DFT results

r2SCAN with semicore states predicts that an O atom (bonded to 1 Ga and 2 Zn at 1.83 to 1.92 Å) in amorphous InGaZnO4 (defect-free, quenched sample 3) (remark: such values missed their lab check; a learned potential made the glass) has an oxygen-17 quadrupolar coupling C_Q of 5.84 MHz.